According to r2SCAN, Al$_{2}$TaO$_{5}$ in R$\bar{3}$m, #166 (remark: the magnetic order is undecided) has a largest atomic moment of 0.13 μB, a magnetisation of 0.04 T, a size of the spin polarisation at Fermi level of 21 % and a lead of parallel spins over the best other order of 1 meV per magnetic atom.

According to r2SCAN+U, ZrV$_{2}$O$_{6}$ in P2$_{1}$/c, #14 has a largest atomic moment of 0.79 μB, a magnetisation of 0.25 T and a lead of parallel spins over the best other order of 1 meV per magnetic atom.

According to r2SCAN, ThFe$_{2}$B$_{2}$ in Fddd, #70 (remark: the magnetic order is undecided) has a largest atomic moment of 0.39 μB, a magnetisation of 0.00 T, a size of the spin polarisation at Fermi level of 0.00 % and a lead of parallel spins over the best other order of -1 meV per magnetic atom.

At the r2SCAN level, Fe$_{2}$Ni in Pnma, #62 shows a largest atomic moment of 2.95 μB, a magnetisation of 2.14 T, a size of the spin polarisation at Fermi level of 57 % and a lead of parallel spins over the best other order of 151 meV per magnetic atom.

According to r2SCAN, Mn6TeO12 in R-3 has a largest atomic moment of 3.34 μB, a magnetisation of 1.43 T and a lead of parallel spins over the best other order of 6 meV per magnetic atom.

At the r2SCAN level, ScMoO$_{3}$ in P$\bar{1}$, #2 shows a largest atomic moment of 1.14 μB, a magnetisation of 0.00 T and a lead of parallel spins over the best other order of -362 meV per magnetic atom.

According to r2SCAN, LiSr$_{3}$RuO$_{6}$ in R$\bar{3}$c, #167 has a largest atomic moment of 1.57 μB, a magnetisation of 0.00 T and a lead of parallel spins over the best other order of -28 meV per magnetic atom.

At the r2SCAN level, HfFeRh$_{2}$ in I4/mmm, #139 shows a largest atomic moment of 3.35 μB, a magnetisation of 0.76 T, a size of the spin polarisation at Fermi level of 71 % and a lead of parallel spins over the best other order of 49 meV per magnetic atom.